Calculated properties

We ran DFT-HSE06 on ScSbSe3 in R3m and found that its calculated E_gap is 1.26 eV.

When the (100) facet of SrMgPd2Ga in I-4m2, tetragonal (d_slab = 6.3 Å) is calculated with HISS+SOC, the calculated E_gap is 0.00 eV.

When Cd incorporated on the Au sublattice (Cd_Au) in NbAu2 in P6/mmm, hexagonal (1 out of 18) is calculated with DFT (LDA), the density of states N(E) averaged over approximately EF ± 0.4 eV is 0.473 states/eV per atom.

When a neutral missing Ni atom (V_Ni) (site 1 of 4) in La3YNi8 in Cm, monoclinic (vs. pure elements, 36 atoms/cell) is calculated with PET-OMat-S (machine-learned potential), the defect formation energy is 1.62 eV.

When Au incorporated on the Ag sublattice (Au_Ag) in 3R-silver aluminum oxide (1 out of 7) is calculated with DFT-r2SCAN, the lattice parameter a is 2.882 Å, the c-axis lattice parameter is 18.38 Å, the ⟨dNN⟩ (dopant site, 2-fold coordination) is 2.059 Å and the volumetric strain based on volume per atom is 0.207 %.

We ran DFT (LDA) on ZrRhGe in Pnma, orthorhombic and found that its calculated E_gap is 0.00 eV.

When S substituting for N (next to 4 Hf, 1 Nb and 1 W) in HfNb2WN2 in P4mm (1 in 8) is calculated with SG4, the density of states N(E) averaged over approximately EF ± 0.4 eV is 0.669 states/eV per atom.

We ran GW (G0W0@r²SCAN) on a free-standing 2D crystal of GeBi2Se4 in R3m, rhombohedral (1 monolayer) and found that its calculated E_gap is 0.59 eV.

When a neutral missing C atom (V_C) (site 2 of 2) in Ti3Ta3C4Si2 in P-3m1, trigonal (vs. pure elements, 48 atoms/cell) is calculated with DFT-PBEsol, the defect formation energy is 2.16 eV.

We ran PBEsol+DMFT on H incorporated on the O sublattice (H_O) in LiNbO3-type magnesium metatitanate (1 out of 24) and found that its largest screened d-shell local moment in the paramagnetic phase is 0.942 μB and its maximum instantaneous local moment of a d shell is 1.403 μB.

We ran HISS on the (001) facet of YCu4P2 in P42/mnm, tetragonal (d_slab = 5.6 Å) and found that its electron work function is 4.12 eV.

When KAgOsCl6 in P1, triclinic is calculated with DFT-r2SCAN, the total spin magnetic moment of the cell is 6 μB and the maximum local spin moment is 1.301 μB.